DFT results

Crystal & Space group & Theory & Result \\
\hline
β-Rh2As & - & r²SCAN & rhodium 4d density of states at the Fermi energy per eV per rhodium atom 0.85; arsenic 4s density of states at the Fermi energy per eV per arsenic atom 0.035; arsenic 4p density of states at the Fermi energy per eV per arsenic atom 0.20 \\
ErPtGe & Pnma, orthorhombic & r²SCAN & erbium 5d density of states at the Fermi energy per eV per erbium atom 0.44; platinum 5d density of states at the Fermi energy per eV per platinum atom 0.22; germanium 4s density of states at the Fermi energy per eV per germanium atom 0.024; germanium 4p density of states at the Fermi energy per eV per germanium atom 0.34 \\
MgZnSn & P63mc, hexagonal & r²SCAN & zinc 3d density of states at the Fermi energy per eV per zinc atom 0.009; tin 5s density of states at the Fermi energy per eV per tin atom 0.040; tin 5p density of states at the Fermi energy per eV per tin atom 0.26 \\
YFeGe2 & Pnma, orthorhombic & r²SCAN & yttrium 4d density of states at the Fermi energy per eV per yttrium atom 0.28; iron 3d density of states at the Fermi energy per eV per iron atom 0.73; germanium 4s density of states at the Fermi energy per eV per germanium atom 0.014; germanium 4p density of states at the Fermi energy per eV per germanium atom 0.12 \\